Ni4Rh2Cu3 (C2/m) by r2SCAN => Bader volume averaged over Ni sites 10.9 Å3, Bader volume averaged over Rh sites 14.8 Å3, Bader volume averaged over Cu sites 10.7 Å3
CSi9Y15 (P63mc, No. 186) by r2SCAN => bulk modulus 71.2 GPa
FeNi4Y (Cmmm, No. 65) by r2SCAN => intraband plasma frequency 4.19 eV, RMS Fermi velocity 4.33 ×10⁵ m/s, electrical resistivity times electron MFP 13.9 ×10⁻¹⁶ Ω m², smallest principal plasma frequency 4.17 eV, plasma frequency along the direction where it is highest 4.23 eV, product of bulk resistivity and mean free path (ρ0λ) along the optimal axis 13.6 ×10⁻¹⁶ Ω m²
AgBr5Fe (C2/c, No. 15) by r²SCAN+U+rVV10 => heat of formation -0.42 eV per atom
MnO24P6Ti5 (P1, No. 1) by r²SCAN+U => volumetric mass density 3.23 g/cc
AcCoTcO6 (P312) by r²SCAN+U => conduction-band effective mass parallel to the ab plane 9.6 m0, me* along c 5.0 m0
MnPo5Zn4 (I-4, No. 82) by r²SCAN+rVV10 => n(Mn 3d) per atom summed over filled states 5.3, DOS-weighted average of E − E_VBM over occupied Mn 3d states -3.29 eV, n(Zn 3d) per atom summed over filled states 10, DOS-weighted average of E − E_VBM over occupied Zn 3d states -7.02 eV, n(Po 6p) per atom summed over filled states 5.0, DOS-weighted average of E − E_VBM over occupied Po 6p states -2.32 eV
LaNiPdSb2 (P4/nmm, No. 129) by r2SCAN => n(Pd 4d) per atom summed over filled states 9.3, occupied Pd 4d band center relative to the Fermi level -3.69 eV, n(Sb 5s) per atom summed over filled states 1.6, occupied Sb 5s band center relative to the Fermi level -9.95 eV, n(Sb 5p) per atom summed over filled states 3.5, occupied Sb 5p band center relative to the Fermi level -3.69 eV
Te4Zr3 (P63/m, No. 176) by r²SCAN+rVV10 => volume 30.0 A^3/atom
Ra2La4CuPtO10 (Cmmm) by r²SCAN+U => local magnetic moment on Cu 0.62 μ_B
LiHoAuAl (F-43m) by r2SCAN (remark: 4f levels left out) => calculated minimum direct band gap 1.27 eV, calculated band gap including spin-orbit coupling 0.37 eV, calculated smallest direct gap including spin–orbit coupling (SOC) 1.21 eV
CeGe3Rh (I4mm, No. 107) by r2SCAN => Bader volume averaged over Ce sites 21.1 Å3, Bader volume averaged over Rh sites 20.2 Å3, Bader volume averaged over Ge sites 18.7 Å3
ordered Ta0.5Nb0.5Ga (Pmc21, No. 26) by r2SCAN => absorption cross section per unit volume of a small sphere in water from 400 to 700 nm 13 μm²/μm³, absorption cross section per unit volume of a small sphere in water from 700 to 1350 nm 4.9 μm²/μm³
AsCl6CuRb (C2, No. 5) by r²SCAN+rVV10 => energy above the convex hull 86 meV atom⁻¹, energy of cohesion 2.89 eV per atom, volumetric mass density 2.84 g/cc
AsMnO6Pd (C2/c, No. 15) by r²SCAN+U => mean Bader charge on manganese atoms 1.92 e, mean Bader charge on palladium atoms 1.55 e, mean Bader charge on arsenic atoms 2.86 e, mean Bader charge on oxygen atoms -1.06 e
Mg2Sr3Zn7 (R-3m, No. 166) by r2SCAN => modulus of rigidity 22.7 GPa, elastic modulus (E) 58.3 GPa, Poisson's ratio 0.28, volumetric mass density 4.90 g/cc, bulk modulus 44.4 GPa, universal anisotropic index 0.21